Simulation summary

| formula | space group | system | observed | theory | remark | result |
|---|---|---|---|---|---|---|
| Ca2 Cu1 Ga1 Rh1 | Imm2, orthorhombic | at 1 GPa | - | PBEsol | without LO-TO splitting | highest zone-center phonon frequency 238 cm⁻¹ |
| Al1 As1 C2 Ta4 | P6̄m2, hexagonal | - | - | SOGGA | - | formation energy -0.60 eV per atom |
| O4 Si1 Zn2 | Cmmm, orthorhombic | - | O4 Si1 Zn2 (R-3): formation enthalpy = -1636.7 kJ/mol (298 K) | HSE06 | - | formation energy -1.94 eV per atom |
| O6 Sc2 Sr1 Ti1 | P3̄m1, trigonal | - | - | PBEsol | - | lowest optical phonon at the zone centre (negative if imaginary) -220.8 cm⁻¹; mean electronic relative permittivity 5.559; long-wavelength refractive index (mean over directions) 2.358 |
| C3 N3 Ta2 V4 | P3m1, trigonal | - | - | MACE-MPA-0 (machine-learned potential) | without LO-TO splitting | highest zone-center phonon frequency 609 cm⁻¹ |
| Pd3Zn | Pmmm | on the lattice of Rh3Zn | - | HSE06 | - | calculated band gap 0.00 eV |
| pyrite-type ZnSe₂ | - | - | - | SCAN+rVV10 | - | formation energy -0.39 eV per atom |
| Ag1 Al5 | P4/mmm, tetragonal | - | - | LDA (VWN) | - | density of states within about 0.2 eV of the Fermi level 0.373 states/eV per atom |
| Ca3Te2Se | Immm | - | - | vdW-DF2 | - | lowest optical phonon at the zone centre (negative if imaginary) 77.59 cm⁻¹ |
| Ga1 O4 V1 | I4̄, tetragonal | - | - | PET-OMat-S (machine-learned potential) | - | volume 20.9 Å³ per atom |
| O6 Se1 Te1 | Pnn2, orthorhombic | - | - | PBEsol | - | highest zone-centre vibration of the computed cell 739.3 cm⁻¹; energy of mixing from TeO3 and SeO3 in the Pnna structure 5.228 meV/atom; hole mass (harmonic mean over directions) 2.273 m_e |
| CuF3 | P6322 | -3% biaxial strain in the (10-10) plane, other dimensions held | - | r²SCAN | without LO-TO splitting | highest zone-center phonon frequency 579 cm⁻¹ |
| N2 Ta1 Y1 | P6₃/mmc, hexagonal | - | - | r²SCAN | - | volume 12.1 Å³ per atom |
| 15R-SiC | - | (112̄0)-plane biaxial strain: -0.8% | - | r²SCAN | - | energy relative to the unstrained cell 2.405 meV/atom; mean in-plane stress, positive in tension -4.710 GPa |
| Hf1 In6 Sc4 Ti1 | I4/mmm, tetragonal | (001)-plane biaxial strain: +1.5% | - | PET-OMat-S (machine-learned potential) | - | volume 22.1 Å³ per atom |
| O8 Sr6 Zr1 | Fm3̄m, cubic | - | - | vdW-DF | without LO-TO splitting | highest zone-center phonon frequency 530 cm⁻¹ |